| Crystal | Space group | Method | Result |
|---|---|---|---|
| orthorhombic Mn2FeRh4Sn (122) | Pmmn | DFT-r2SCAN | surface energy γ 1.9 J/m² |
| tetragonal CoNi2OsRh2Pt4 | P4mm | DFT-r2SCAN | formation energy -0.1 eV atom⁻¹ |